Calculated properties

## Ba2ZnAl (space group Imm2), -2.25% biaxial strain in the (100) plane, other dimensions held
N12 results
average in-plane normal stress (+ tensile, − compressive): -1.945 GPa

## Co2Ge (space group Pnma), +0.8% uniaxial strain along [010]
PBEsol results
remark: doubtful
magnetic moment: 0.3 Bohr magnetons per atom

## AgTlVF6 (space group F-43m), -3% biaxial strain in the (111) plane
PBEsol results
mean atomic volume: 17 Å3/atom

## HfTa2SiC4 (space group P3m1)
PBEsol results
C33: 173.8 GPa
C44: 79.08 GPa
isotropic Poisson ratio (VRH): 0.369
speed of sound (longitudinal, polycrystalline): 5.123 km s⁻¹
transverse wave speed cT in a polycrystalline solid: 2.336 km s⁻¹
Debye temperature from elastic constants: 330.9 K

## Ca5P8 (space group C2/m), under biaxial strain of +1% in the (001) plane
PBEsol results
electron band mass: 0.48 m0

## Mo3S4Se2 (space group Cm), under biaxial strain of -1.5% in the (001) plane
GFN1-xTB (tight binding) results
remark: doubtful: it relaxed to a cell whose proportions differ from the given one's by over 8%
electron band mass: 0.94 m0

## Pb2CaNBi (space group P4/mmm)
r²SCAN results
computed Eg: 0.0 eV

## Cu3AgCo (space group R3m), under biaxial strain of -2% in the (0001) plane
vdW-DF-C09 results
D(E) averaged from about 0.2 eV below to about 0.2 eV above EF: 0.583 states/eV per atom
spin polarization near EF: -46.62 %
maximum atom-resolved spin moment: 1.521 μB